DFT results

[DFT-PBEsol] cubic ZrHf3N (Pm-3m, cubic), N-site P, 1-in-8 replacement: DOS near EF (about ±0.4 eV) = 0.812 states/eV per atom
[DFT-HSE06] tetragonal YCa4Se5 (I4/m, tetragonal), Se-site Cl (next to 4 Ca and 2 Y), 1-in-15 replacement: DOS near EF (about ±0.4 eV) = 0.248 states/eV per atom
[DFT-r2SCAN] GaCr2C MAX phase, Ga-site Zr, x_Zr = 25%: DOS near EF (about ±0.4 eV) = 0.824 states/eV per atom
[DFT-r2SCAN] rhombohedral VNbTaC2 (R3m, rhombohedral): DOS near EF (about ±0.4 eV) = 0.460 states/eV per atom